formula & case & theory & remark & infrared intensity (per cell, summed over both in-plane directions) [km/mol] \\
\hline
pristine Si(001)(2×1) & band of the umbrella of SiH3 bonded to Si (one mode per cell) at the reacting site after the step SiH4(g) → SiH3* + H* (at the two atoms of one dimer (bare Si and bare Si)), cell area 2.4 nm² & DFT (PBEsol) & not checked against measurements; the product may have lower forms; rough, from few k-points & 170 \\
α-cristobalite SiO2(101) with 4.9 single silanols per nm² & band of the O-H stretch of hydrogen-bonded OH bonded to Si (the 2nd highest in wavenumber of 3 such; one mode per cell) at the reacting site after the step O-H* + Si(nPr)(OMe)3 → O-Si(nPr)(OMe)2* + MeOH, 1.6 nm² cell & DFT (PBEsol) & not checked against measurements; the product may have lower forms; rough, from few k-points & 1200 \\